LaScO3 (Imma) by r2SCAN meta-GGA => shear modulus (Hill average) 82.01 GPa, Young's modulus (Hill average) 210.6 GPa, Poisson's ratio (Hill average) 0.284, longitudinal speed of sound in a polycrystal 6.870 km/s, transverse speed of sound in a polycrystal 3.774 km/s
ordered Rb$_{1.5}$Na$_{0.5}$AgBi (Pm, No. 6) by DFT (PBEsol) => hole mass (harmonic mean over directions) 1.455 m_e, shear modulus (Hill average) 6.62 GPa, Young's modulus (Hill average) 17.49 GPa, Poisson's ratio (Hill average) 0.322, longitudinal speed of sound in a polycrystal 2.176 km/s
W-Ru-Co compound W$_2$Ru$_7$Co (P3m1, No. 156) by BEEF-vdW => density of states within about 0.2 eV of the Fermi level 0.913 states/eV per atom, spin polarisation near the Fermi level -2.88 %, largest spin moment on one atom 0.606 μB
Ba-Pd-Pb compound BaPdPb$_3$ (I4mm, No. 107) by r2SCAN meta-GGA => elastic constant C44 15.70 GPa, Poisson's ratio (Hill average) 0.359, longitudinal speed of sound in a polycrystal 2.751 km/s, transverse speed of sound in a polycrystal 1.290 km/s, elastic Debye temperature 139.1 K
Pt-Ag compound PtAg$_3$ (Pm$\bar{3}$m, No. 221), shear strain of +3.6% between the [001] and [110] directions by r2SCAN-L => density of states within about 0.2 eV of the Fermi level 0.252 states/eV per atom, mean Fermi velocity 9.526 10⁵ m/s, energy relative to the unstrained cell 3.272 meV/atom, shear stress 1.850 GPa
molybdenum disulfide (P$\bar{6}$m2, No. 187), +3% (0001) biaxial strain, out-of-plane dimension fixed by HSE06+D3 => calculated smallest direct gap 1.855 eV, energy relative to the unstrained cell 27.77 meV/atom, mean in-plane stress, positive in tension 7.950 GPa
LuSe2 (Pmmn) by DFT (PBEsol) => volume 21.1 Å³/atom
alpha-Bi2O3 (P21/c), +4.5% biaxial strain in the (001) plane by r2SCAN meta-GGA => longest distance from Bi to its first shell of neighbours 2.887 Å, strain normal to the (001) plane -1.981 %
CaReF$_6$ (calcium rhenium fluoride) (R$\bar{3}$, No. 148), -2.4% [0001] uniaxial strain by HSE06 hybrid DFT => net magnetic moment 0.38 μB/atom
Ir-Cu-Al compound IrCu$_4$Al$_5$ (C2/m, No. 12) by HSE06 hybrid DFT => formation energy -0.39 eV/atom
AlGaMgS$_3$Se (Cc, No. 9) by DFT (PBEsol) => calculated band gap 1.35 eV
Ag2Li2TiS4 (Aem2) by r2SCAN meta-GGA => calculated band gap 1.82 eV
coronene (C$_{24}$H$_{12}$) by HSE06+D3(BJ) => lowest optical phonon at the zone centre (negative if imaginary) 34.89 cm⁻¹
LiScRhSb (F-43m) by r2SCAN+rVV10 => volume 16.4 Å³/atom
HfAl8 (I4/mmm) by r2SCAN+D3(BJ) => volume 16.3 Å³/atom
ZrNb$_3$Si$_2$ (zirconium niobium silicide) (Fmm2, No. 42), +2% (010) biaxial strain, out-of-plane dimension fixed by r2SCAN meta-GGA => density of states within about 0.2 eV of the Fermi level 0.651 states/eV per atom, energy relative to the unstrained cell 16.32 meV/atom, mean in-plane stress, positive in tension 7.758 GPa
BaSiN$_2$O$_8$ (C2/m, No. 12) by HSE06 hybrid DFT => volume 10.7 Å³/atom
Mn-Pb compound Mn$_2$Pb (P$\bar{6}$2m, No. 189) by MACE-MPA-0 (machine-learned potential) => elastic constant C44 23.36 GPa, Poisson's ratio (Hill average) 0.379, longitudinal speed of sound in a polycrystal 2.979 km/s, transverse speed of sound in a polycrystal 1.315 km/s, elastic Debye temperature 167.9 K
InHgPTe (R3m, No. 160) by HSEsol => calculated band gap 0.00 eV
Nb7Mn (I4/mmm) by HSEsol (remark: without LO-TO splitting) => highest zone-center phonon frequency 258 cm-1
Fe$_2$AlS$_2$ (iron aluminum sulfide) (I4/mmm, No. 139) by r2SCAN meta-GGA => formation energy 0.03 eV/atom
Sn$_2$TiS$_2$Te$_2$Se$_2$ (C2/m, No. 12) by vdW-DF3-opt1 => calculated band gap 0.00 eV
Pt3Fe4 (R3) by AM05 (remark: doubtful: it includes the strain energy of another functional's geometry) => formation energy -0.09 eV/atom
TaMoN$_2$ (tantalum molybdenum nitride) (Pmma, No. 51) by PET-OMAD-S (machine-learned potential) => bulk modulus 327 GPa